Within r²SCAN+rVV10, LaAlO3(10-11) [R-3c] on a GaGeTe(0001) [R-3m] substrate, coincidence cell 2 is found to have a W_sep of 0.290 J m-2, a shortest nearest-neighbor distance across the interface of 3.19 Å and a dipole-induced potential shift at the interface of -0.0598 eV.
Within r²SCAN+rVV10, Ba3MgNb2O9(0001) [P-3m1] on a KMnF3(111) [Pm-3m] substrate is found to have a W_sep of 1.17 J m-2, a shortest nearest-neighbor distance across the interface of 1.93 Å and a dipole-induced potential shift at the interface of -1.85 eV.
Within r²SCAN+rVV10 with HSE06 band edges, the SiSe2(110) [Ibam]/Sr3Sn2O7(100) [Cmcm] heterojunction is found to have a valence band step from Sr3Sn2O7 to SiSe2 of -0.584 eV and a conduction band step from Sr3Sn2O7 to SiSe2 of -2.06 eV.
Within r²SCAN+rVV10, SrTiO3(100) [Pm-3m] on a Sr2ZnN2(001) [I4/mmm] substrate is found to have a W_sep of 3.28 J m-2, a shortest nearest-neighbor distance across the interface of 2.05 Å and a dipole-induced potential shift at the interface of 3.80 eV.
Within r²SCAN, ZrN on AlP(001) is found to have an interfacial energy of 1.56 J m-2.
Within r²SCAN+rVV10, Cu(100) [Fm-3m] on a CaMg2Sb2(0001) [P-3m1] substrate, coincidence cell 3 (remark: this method failed a lab check: work of separation) is found to have a W_sep of 1.42 J m-2.
Within r²SCAN+rVV10 with HSE06 band edges, a MoSeS/SnS2 van der Waals heterostructure (remark: this method failed a lab check: barrier for holes) is found to have a valence band step from MoSeS to SnS2 of -1.07 eV.
V3Sc/a-Al2O3 was studied in r²SCAN (remark: a learned potential made the glass), where its Φm of the separated electrode equals 3.11 eV and its ideal work of separation with unrelaxed surfaces equals 3.67 J m-2.